First-principles data

Formula  Case  Functional  Remark  Result
dissociation of adsorbed CH$_{3}$CO into adsorbed CH$_{3}$C and O on Mo(321)  -  optB88-vdW//rev-vdW-DF2  the same calculation in rev-vdW-DF2 missed its lab check  reaction barrier measured from the adsorbed reactant 0.22 eV
splitting of surface-bound HF into adsorbed fluorine and hydrogen atoms on Ir(111)  -  optB88-vdW//rev-vdW-DF2  the same calculation in rev-vdW-DF2 missed its lab check  reaction barrier measured from the adsorbed reactant 0.53 eV; apparent activation barrier, referenced to the gas-phase reactant 0.34 eV
reaction Mo(cyclo[CCHCHCHCHCH])(C6H6)* → Mo(C6H6)* + cyclo[CCHCHCHCHCH]* on Si-terminated hexagonal MoSi2(10-11)  -  rev-vdW-DF2  this method missed its lab check  reaction barrier measured from the adsorbed reactant 0.06 eV
reaction AlH2(acac)* → AlH2* + acac* on Al-terminated RuAl(100)  acac: acetylacetonate  r2SCAN+rVV10//rev-vdW-DF2  the same calculation in rev-vdW-DF2 missed its lab check; an earlier saddle may be higher  reaction barrier measured from the adsorbed reactant 1.77 eV; apparent activation barrier, referenced to the gas-phase reactant -1.29 eV
RhCl(CO)$_{2}$(ads) → RhCl(CO)(ads) + CO(ads) on Cl-covered Rh(111), initial Cl coverage 6.0 atoms nm⁻²  1.01 nm² surface supercell  r2SCAN+rVV10//rev-vdW-DF2  the same calculation in rev-vdW-DF2 missed its lab check on clean surfaces' barriers; an adsorbed state may be short-lived; the slab's lower magnetic state isn't used  reaction barrier measured from the adsorbed reactant 0.51 eV
the reaction CH3OH* → CH3O* + H* on Al-terminated Al3Ti(110)  -  r2SCAN+rVV10//rev-vdW-DF2  the same calculation in rev-vdW-DF2 missed its lab check  reaction barrier measured from the adsorbed reactant 0.61 eV; apparent activation barrier, referenced to the gas-phase reactant -0.16 eV
CNH$_{2}$* → NH$_{2}$* + C* on Ru(10$\bar{1}$5)  -  RPBE//rev-vdW-DF2  -  reaction barrier measured from the adsorbed reactant 0.97 eV
H loss from cyclo[C(CHCH$_{3}$)CCHCHCH]* to the surface, giving cyclo[C(CCH$_{3}$)CCHCHCH]* + H*, on Ni/Si-terminated NiSi(111)  -  rev-vdW-DF2  this method missed its lab check  reaction barrier measured from the adsorbed reactant 1.15 eV
the reaction BHI2* → BI2* + H* on Cu(111)  -  RPBE//rev-vdW-DF2  only an estimate, as no saddle converged; the reactant is unbound in this method, so this means little  reaction barrier measured from the adsorbed reactant 0.19 eV
CH$_{3}$CHCH$_{3}$(a) → CH$_{3}$CHCH$_{2}$(a) + H(a) on the Si-terminated (111) face of TiSi$_{2}$, Strukturbericht C54  -  optB88-vdW//rev-vdW-DF2  the same calculation in rev-vdW-DF2 missed its lab check  reaction barrier measured from the adsorbed reactant 1.37 eV
the reaction AlH3(N(CH3)3)* → AlH2(N(CH3)3)* + H* on Al/Ni-terminated NiAl(110)  -  RPBE//rev-vdW-DF2  -  reaction barrier measured from the adsorbed reactant 0.10 eV; apparent activation barrier, referenced to the gas-phase reactant -0.95 eV
dissociation of adsorbed SiF$_{2}$I into SiFI* and F* on Si-terminated t-WSi$_{2}$(112) (tetragonal)  -  rev-vdW-DF2  this method missed its lab check  reaction barrier measured from the adsorbed reactant 0.35 eV
surface reaction Ta((CH$_{3}$)$_{3}$CN)(ads) → Ta(ads) + (CH$_{3}$)$_{3}$CN(ads) on Al$_{3}$Ta(110) (Al termination)  -  rev-vdW-DF2  this method missed its lab check; the saddle has no imaginary mode on a rigid slab; a much lower path may exist; an earlier saddle may be higher  reaction barrier measured from the adsorbed reactant 1.62 eV
the reaction cyclo[CCCH2CHCHCHCHCH]* → cyclo[CCCHCHCHCHCHCH]* + H* on Si-terminated IrSi(011) (axes b < a < c)  -  r2SCAN+rVV10//rev-vdW-DF2  the same calculation in rev-vdW-DF2 missed its lab check; the barrier may be far too high, as the path may not begin at the reactant's lowest pose  reaction barrier measured from the adsorbed reactant 1.50 eV
SiHN(C(CH$_{3}$)(NCH$_{3}$))(CH$_{3}$)* → SiN(C(CH$_{3}$)(NCH$_{3}$))(CH$_{3}$)* + H* on the Co/Si-terminated CoSi(100) surface  -  rev-vdW-DF2  this method missed its lab check  reaction barrier measured from the adsorbed reactant 0.28 eV
the reaction Ti(C6H6)* → Ti(cyclo[CCHCHCHCHCH])* + H* on Al-terminated γ-TiAl(110)  -  RPBE//rev-vdW-DF2  may include the slab's own magnetism  reaction barrier measured from the adsorbed reactant 1.97 eV
Al(C$_{2}$H$_{5}$)Br* → Al(C$_{2}$H$_{5}$)* + Br* on Al/Sc-terminated Al$_{3}$Sc(111)  -  RPBE//rev-vdW-DF2  -  reaction barrier measured from the adsorbed reactant 0.09 eV
PtSi(011) surface reaction cyclo[CH$_{2}$CH$_{2}$CH$_{2}$CH$_{2}$CH$_{2}$CH$_{2}$CH$_{2}$CH]* → cyclo[CH$_{2}$CH$_{2}$CH$_{2}$CH$_{2}$CH$_{2}$CH$_{2}$CHCH]* + H* (silicon termination, unit cell with b < a < c)  -  optB88-vdW//rev-vdW-DF2  the same calculation in rev-vdW-DF2 missed its lab check  reaction barrier measured from the adsorbed reactant 1.20 eV
decomposition of adsorbed Ti(NH$_{3}$)Br$_{2}$ to adsorbed TiBr$_{2}$ and adsorbed NH$_{3}$ on N/Ti-terminated TiN(100)  -  rev-vdW-DF2  this method missed its lab check  reaction barrier measured from the adsorbed reactant 0.23 eV
bond scission of adsorbed SiFN(CH$_{3}$)$_{2}$ that gives N(CH$_{3}$)$_{2}$* and SiF* on the Si-terminated (110) surface of Mo$_{3}$Si  -  rev-vdW-DF2  this method missed its lab check  reaction barrier measured from the adsorbed reactant 0.77 eV
reaction cyclo[CCHCHCHCHCH]* → cyclo[CCCHCHCHCH]* + H* on Mo/N-terminated β-Mo2N(001)  -  r2SCAN+rVV10//rev-vdW-DF2  the same calculation in rev-vdW-DF2 missed its lab check  reaction barrier measured from the adsorbed reactant 0.45 eV
reaction CH3* → CH2* + H* on Al-terminated θ-CuAl2(001) precovered with 4.1 CH3 per nm²  1.46 nm² surface supercell  r2SCAN+rVV10//rev-vdW-DF2  the same calculation in rev-vdW-DF2 missed its lab check on clean surfaces' barriers; the surface itself rearranges  reaction barrier measured from the adsorbed reactant 1.63 eV; activation energy of the reverse reaction from the separately adsorbed products 1.87 eV; change in transition-state energy from the clean surface, with both energies relative to the gas -0.02 eV
reaction Al(N(CH3)2)2(iPr-amd)* → Al(N(CH3)2)2* + iPr-amd* on Al/Co-terminated CoAl(110)  iPr-amd: N,N'-diisopropylacetamidinate  RPBE//rev-vdW-DF2  the reactant is unbound in this method, so this means little  reaction barrier measured from the adsorbed reactant 0.84 eV
splitting of chemisorbed SiCl2CH3 into adsorbed SiClCH3 and a chlorine adatom on Si-terminated TaSi2(10-12)  -  r2SCAN+rVV10//rev-vdW-DF2  the same calculation in rev-vdW-DF2 missed its lab check  reaction barrier measured from the adsorbed reactant 0.19 eV
dissociation of adsorbed SiHF$_{2}$ into adsorbed SiF$_{2}$ and an adsorbed H atom on Si-terminated MnP-type RhSi(011) (axes b < a < c)  -  rev-vdW-DF2  this method missed its lab check  reaction barrier measured from the adsorbed reactant 0.26 eV
TaN(10$\bar{1}$1) surface reaction C$_{2}$H$_{2}$* → CHC* + H* (ε phase, N-terminated slab)  -  r2SCAN+rVV10//rev-vdW-DF2  the same calculation in rev-vdW-DF2 missed its lab check  reaction barrier measured from the adsorbed reactant 1.40 eV; apparent activation barrier, referenced to the gas-phase reactant -2.56 eV